First-principles data

compound; case; functional; remark; result
amorphous InGaZnO₄ (a-InGaZnO₄); "In atom (bonded to 4 O; to 5 O without the defect; 2.76 Å from the defect) at an O vacancy holding one H (charge +1; as H on metal; the missing O was bonded to 3 In and 1 Zn; nearest metals Zn at 2.1 Å, In at 2.1 Å, In at 2.6 Å, In at 2.8 Å and Ga at 3.0 Å)"; HSE06 on r2SCAN geometries; "such values missed their lab check, which had only other elements; a learned potential made the glass; the structure isn't a minimum in HSE06"; ¹¹⁵In NQCC (C_Q) -304 MHz
gaseous W(CO)5(PH3)⁻; doublet, anion of: pentacarbonyl(phosphine)tungsten; ωB97X-D3(BJ); the ion is at best metastable; "maximum net Hirshfeld spin population (α − β) on one metal-bound CO 0.21; Hirshfeld spin population of the coordinated phosphine 0.20"
ligand-dissociation step Rh(cyclo[CCHCHCHCH])* ⟶ Rh* + cyclo[CCHCHCHCH]* at the Rh(111) surface; -; harmonic transition-state theory on optB88-vdW//rev-vdW-DF2; the same calculation in rev-vdW-DF2 missed its lab check on barriers; "log10(k_f/s⁻¹) at 200 °C 3.6; log10(k_f/s⁻¹) at 300 °C 5.2; log10(k_f/s⁻¹) at 400 °C 6.4; log10 of the reverse reaction rate per site in s⁻¹ at unit coverages and 300 °C 11.7"
gaseous Co(MeCp)(CO); name: carbonyl(methylcyclopentadienyl)cobalt; PBE0-D3(BJ)//ωB97X-D3(BJ); a ground state's spin is unsure; adiabatic IP 7.11 eV
H/Si(100)-(2×1) at one H per dimer atom; "reaction Si-H* + MoCl5 → Si-MoCl4* + HCl at a full inhibitor layer of butylphosphonic acid (bound by BuPO3H2 + H* → PC4H10O3* + H2; 5.1 per nm²), less one molecule per cell,, 1.18 nm² periodic slab, gas held at 10 Pa"; transition-state theory on r2SCAN+rVV10; "not checked against measurements; a higher saddle may lie on the way; an unconfirmed saddle; with estimated vibrations"; "log10 A (s⁻¹), reaction from the adsorbed state, 400 °C 12.7; log10 k_fwd (k_fwd in s⁻¹, adsorbed reactant) at 400 °C -8.8"
the reaction cyclo[C(CH2CH3)(SiCl)CHCHCHCH]* → (EtCp)* + SiCl* on Ni-terminated δ-Ni2Si(100) (axes b < a < c); -; optB88-vdW//rev-vdW-DF2; "the same calculation in rev-vdW-DF2 missed its lab check; a lower path, on which other bonds change too, may exist"; barrier height from the adsorbed reactant to the transition state 1.03 eV
ferroelectric orthorhombic hafnium oxide; missing O atom (V_O), charge -1, spin 1/2, on the O site with 4 Hf at a mean 2.18 Å, about C1 symmetry, nucleus: O with 3 Hf at 2.02 to 2.17 Å, 5.5 Å from the atom with the most spin; DD-PBE0 on HSE06 geometries; the electron may be partly the host's own; "¹⁷O isotropic hyperfine coupling constant -7.10 MHz; anisotropic part b of the ¹⁷O hyperfine interaction (A∥ = a_iso + 2b) -0.83 MHz; ¹⁷O C_Q 1.68 MHz; atomic spin population (Voronoi partitioning) 0.007 electrons"
reaction Ti(N(CH3)2)2* + H* → Ti(N(CH3)2)* + HN(CH3)2* on Si/Ti-terminated C54-TiSi2(131) (axes a < b < c); -; rev-vdW-DF2; "this method missed its lab check; the saddle has no imaginary mode on a rigid slab; the surface itself rearranges; the saddle is only one stage's, and another may be higher; DFT didn't follow the whole path"; activation barrier from reactants adsorbed at infinite separation 1.38 eV
gaseous GaMe2(tBu); name: (tert-butyl)dimethylgallium; binary-encounter-Bethe (BEB) theory on Hartree-Fock orbitals with an ωB97M-V threshold; not checked against measurements; "k_ion (Maxwellian electrons, k_BT = 2 eV) 5e-16 m³/s; k_ion (Maxwellian electrons, k_BT = 3 eV) 3.8e-15 m³/s; k_ion (Maxwellian electrons, k_BT = 5 eV) 2.5e-14 m³/s; k_ion (Maxwellian electrons, k_BT = 10 eV) 1.3e-13 m³/s"
gaseous MoCl2(PMe3); name: dichloro(trimethylphosphine)molybdenum; binary-encounter-Bethe (BEB) theory on Hartree-Fock orbitals with an ωB97M-V threshold; "not checked against measurements; Hartree-Fock's electronic state may differ from DFT's"; "total ionization cross section at an incident electron energy of 8 eV 0.0653 Å²; total ionization cross section at an incident electron energy of 10 eV 0.329 Å²; total ionization cross section at an incident electron energy of 12 eV 1.14 Å²; total ionization cross section at an incident electron energy of 15 eV 3.93 Å²; total ionization cross section at an incident electron energy of 20 eV 9.23 Å²; total ionization cross section at an incident electron energy of 30 eV 16.5 Å²"
the reaction Ti(NH)Cl3* → TiNCl3* + H* on N/Ti-terminated TiN(100); -; rev-vdW-DF2; this method puts whole depositions too far uphill; energy change of the surface reaction, each species adsorbed on its own 1.02 eV
germanium; Au at an interstitial site (Auᵢ), net charge +1 per defect, number density 1 x 10^20/cm^3, scattering by free charge carriers excluded; PBEsol (partly with r2SCAN force constants) + T-matrix and Boltzmann transport; "the same calculation in r2SCAN missed its lab check on dopants that give free carriers; the host's gap nearly or wholly closes in this functional; rough, as an atom is too loosely held to be harmonic; sensitive to a small gap between the defect's levels"; "phonon thermal conductivity at room temperature with mean free paths limited to 20 nm by boundary scattering 5.11 W/m-K; phonon thermal conductivity at room temperature with mean free paths limited to 100 nm by boundary scattering 8.38 W/m-K; phonon thermal conductivity at room temperature with mean free paths limited to 1000 nm by boundary scattering 12.1 W/m-K"
4H-silicon carbide; vacancy-F pair (V_C–F_C), 4H polytype, charge +3, C1 symmetry, atom: the defect's F, with 2 Si as neighbours; r2SCAN meta-GGA; -; "Einstein frequency along the stiffest axis (all other atoms fixed) 312 cm-1; Einstein wavenumber along the intermediate principal axis (all other atoms fixed) 258 cm-1; Einstein-oscillator wavenumber ν̃_E for one atom vibrating along its axis of smallest force constant in an otherwise rigid lattice 203 cm-1"
CH₂NH₂* → CH₂NH* + H* on Si-terminated TiSi(210) (b < c < a); -; rev-vdW-DF2; -; "breaking N-H bond distance at the TS 1.50 Å; ν‡ (magnitude of the imaginary frequency, fixed slab) 1209 cm-1; net Bader charge of the adsorbate at the transition state -1.01 e; zero-point vibrational energy correction to the forward reaction barrier -0.19 eV"
clean Cu₂O(111) surface; ordered monolayer of the carboxylic acid C9H18O2 (R-COOH → RCOO* + H*, R = octyl, H* on a surface anion), areal density 4.84 nm⁻², 3-molecule supercell; optB88-vdW on rev-vdW-DF2 geometries; "this kind of calculation missed its lab check; such changes were mostly too negative; a non-stoichiometric surface may be more stable; not every molecule is bonded to the surface; protons moved, so the layer isn't quite the equation's product; includes a rearrangement of the surface"; work function shift ΔΦ on coating (vacuum-level step, excluding band bending) -1.53 eV
individual Al atom on a substrate-free, vacancy-free h-BN single layer; -; r2SCAN+rVV10; not checked against measurements; out-of-plane migration barrier through the layer from the landing site 5.69 eV